compound, system, functional, remark, Q_Bader of Ru (ground state) [e], Bader charge of Ru with the core hole (hole charge included) [e], range (max − min) of Ru 3d5/2 shifts over like atoms in the initial-state approximation [eV]
clean (0001) surface of ruthenium, "surface Ru atom (bonded to 9 Ru, and to W of the adsorbate; 0.1 Å above the adsorbate-free surface's top heavy atom; one of 2 alike) beside the adsorbed product of the step WF4* → WF3* + F* (earlier: WF6 dissociates at its bond to F, then the fragment gives F to the face), adsorbed at an areal density of 0.99/nm²", r2SCAN on r2SCAN+rVV10 geometries, the product may have lower forms, -0.21, -0.50, 0.08